In5Te6 (C2/m), -4.5% biaxial strain in the (010) plane, other dimensions held | r2SCAN | average nearest-neighbor distance 2.940 Å | minimum first-shell coordination distance d_min of Te 2.929 Å | longest Te–neighbour distance in the first coordination sphere 3.081 Å
Ti2SSe3, ultrathin sheet, on the lattice of Sn2SSe3 | r2SCAN | average nearest-neighbor distance 2.498 Å | vertical distance between the top and bottom atoms 2.840 Å | mean distance between the titanium site and the 6 closest atoms 2.590 Å
NiAs-type PtSn (P63/mmc), +3.6% shear strain between [11-20] and [1-100] | r2SCAN | average nearest-neighbor distance 2.748 Å | minimum first-shell coordination distance d_min of Sn 2.754 Å | longest Sn–neighbour distance in the first coordination sphere 2.759 Å
PbTiAs2O8 (C2/m), on the lattice of BaTiAs2O8 | HSE06 | average nearest-neighbor distance 1.785 Å | mean distance between the lead site and the 6 closest atoms 2.760 Å